GGA-PBEsol run on Cl6CuInLaTl (R3) finished: average electron effective mass = 0.78 m₀
GGA-PBEsol run on BiLaO9Sc3Y (Cm) (remark: doubtful) finished: average electron effective mass = 1.85 m₀
r²SCAN run on AlGe2Sb (I-42d) finished: average electron effective mass = 0.15 m₀
HSE run on ordered Al0.75Ga0.25P0.5As0.5 (P-1) finished: average electron effective mass = 0.26 m₀
HSE run on ordered LiAlSe1.5S0.5 (C2) finished: average electron effective mass = 0.40 m₀
r2SCAN+D4 run on Bi2Se2Te (R3m) finished: average electron effective mass = 0.16 m₀
HLE17 run on InSbSSe2 (P3m1), sheet, 2 layers finished: average electron effective mass = 0.23 m₀
r²SCAN run on Cs2SrSn2Se4 (C2/m) finished: average electron effective mass = 0.36 m₀
LDA run on Al5As2Sb3 (R3m) finished: average electron effective mass = 0.10 m₀
HISS run on Br6GeMn2 (C2/m), 2D form, 2 ML finished: average electron effective mass = 0.45 m₀
r²SCAN run on InKSe (Cmcm) (remark: doubtful: the gap is so narrow that the bands may be inverted) finished: average electron effective mass = 0.06 m₀
r²SCAN run on Cd2CoAs2O8 (P-1) finished: average electron effective mass = 0.33 m₀
BLYP run on ordered Cs0.5Li0.5CuBr2 (I222) finished: average electron effective mass = 0.61 m₀
AM05 run on Ir4N3P5 (P1) (remark: doubtful: the gap is so narrow that the bands may be inverted) finished: average electron effective mass = 1.47 m₀
r2SCAN+D3(BJ) run on Cs2F5OSb (I4mm) finished: average electron effective mass = 0.77 m₀
r2SCAN+D3(BJ) run on S7SeSn3Zr (Pm), 2D form, layer count 1 finished: average electron effective mass = 0.36 m₀
r2SCAN+D4 run on ClCuSeTe (P2_1/c), 2D form, 2 ML finished: average electron effective mass = 1.82 m₀
r²SCAN run on Ca4F5H3 (Pm) finished: average electron effective mass = 1.39 m₀
r2SCAN+D3(BJ) run on stibnite Sb2S3 (Pnma) finished: average electron effective mass = 0.41 m₀
LDA run on CoI3 (C2/m), 2D form, layer count 1 finished: average electron effective mass = 5.99 m₀
GGA-PBEsol run on ordered Ga0.25Al0.75As0.25P0.25Sb0.5 (Cm) finished: average electron effective mass = 0.13 m₀
rev-vdW-DF2 run on ordered WS1.5Se0.5 (Cm), 2D form, 2 ML (remark: doubtful) finished: average electron effective mass = 0.45 m₀
GGA-PBEsol run on Rb2NaLiCu2As2 (Pm) finished: average electron effective mass = 0.24 m₀
HISS run on AlInS3 (Cmc2_1) finished: average electron effective mass = 0.39 m₀